formula & case & method & remark & relative Gibbs energy of the post-reaction complex (25 °C, separated reactants as zero) [kJ mol⁻¹] \\
\hline
Ge–O bond scission in Ge(OH)3-OGe(OH)3, a molecular model of GeO2, via acidic hydrolysis with H3O⁺ in water & cluster-continuum, 1 added explicit waters, etchant at 1 M, addition–elimination via an adduct & ωB97M-V/SMD//B3LYP-D4 & this method missed its lab check; with so few waters the separated reactants lie too high, so the etchant seems too reactive & 28.1 \\
solution-phase (water) cleavage of Si-H in cluster SiH2(CH3)-H representing H-rich SiC or SiCO, by OH⁻ & 3 additional explicit water molecules, 1 M etchant, associative mechanism & PBE0-D3(BJ)/SMD//B3LYP-D4 & this method missed its lab check & -63.8 \\